Computed values

BiHgPZn2 [P4mm, no. 99] | PBE+D3(BJ) | calculated density: 7.855 g/cm³ | avg. NN distance rNN: 2.645 Å | cell parameter along the c axis: 8.405 Å | average Bi-site bond length (5 nearest neighbors): 2.963 Å
PbPdRuZn [P4mm, no. 99], biaxially strained by -1.6% in the (001) plane | GGA-PBE | DOS within ~0.2 eV of EF: 0.489 states/eV per atom | mean carrier speed at the Fermi energy: 4.455 10⁵ m/s | half-trace of the in-plane stress tensor (compression negative): -1.331 GPa
Al2Co2Cu3 [R3m, no. 160] | PET-OMat-S (machine-learned potential) | lowest Γ-point phonon frequency excluding acoustic modes (imaginary reported as negative): 59.66 cm-1
CuF5Li4 [I4/mmm, no. 139] | optB88-vdW (remark: doubtful: it includes the strain energy of another functional's geometry) | formation enthalpy: -2.69 eV per atom
C6Cr3NbTa2 [Pmmm, no. 47], +1.5% [010] uniaxial strain | GGA-PBEsol | net magnetic moment μ: 0.53 Bohr magnetons per atom
Se7TeW4 [P3m1, no. 156], biaxially strained by +2% in the (0001) plane | PBE+D3(BJ) | computed Eg^dir: 0.930 eV
antifluorite lithium telluride | GGA-PBE | computed Eg^dir: 3.173 eV
AlCNZr [P4/mmm, no. 123], biaxially strained by -0.75% in the (001) plane | PET-OMAD-S (machine-learned potential) | lowest Γ-point phonon frequency excluding acoustic modes (imaginary reported as negative): 77.60 cm-1
CoNi3Si4 [R3, no. 146] | GGA-PBEsol | DOS within ~0.2 eV of EF: 0.273 states/eV per atom
GeLi2MoO6 [R-3, no. 148] | r²SCAN | cell parameter a: 5.008 Å | cell parameter along the c axis: 13.08 Å | calculated density: 4.881 g/cm³ | avg. NN distance rNN: 1.904 Å | shortest center-to-vertex distance in the Mo coordination polyhedron: 1.911 Å | longest Mo–neighbour distance in the first coordination sphere: 1.911 Å
21R-SiC [R3m] | GGA-PBE | compression modulus: 213 GPa; vs expt.: SiC (phase not stated): bulk modulus 224 GPa
O6Pb2SnZr [Cm, no. 8], biaxially strained by +1.2% in the (001) plane | SevenNet-0+D3(BJ) (machine-learned potential) | mean atomic volume: 14.6 Å³ per atom
Ag2BiLi4Sb [P4/nmm, no. 129], -0.5% [100] uniaxial strain | GGA-PBEsol | DOS within ~0.4 eV of EF: 0.177 states/eV per atom | strain energy per atom: 0.102 meV per atom | uniaxial tensile stress (negative in compression): -0.381 GPa
AlAs3GaIn [P3m1, no. 156] | PBE+D3(BJ) | mean atomic volume: 24.7 Å³ per atom
zinc sulfide [P63mc, no. 186], 12 GPa, wurtzite starting geometry | GGA-PBEsol | calculated density: 4.728 g/cm³ | avg. NN distance rNN: 2.231 Å | minimum Zn–neighbor distance d_min: 2.231 Å; vs expt.: ZnS (wurtzite 2H, P63mc) at ambient pressure: density 4.09 g/cm³ (X-ray density)
GaSn [Imm2, no. 44], biaxially strained by +2% in the (001) plane | GGA-PBE | DOS within ~0.2 eV of EF: 0.504 states/eV per atom | strain energy per atom: 3.738 meV per atom | half-trace of the in-plane stress tensor (compression negative): 1.232 GPa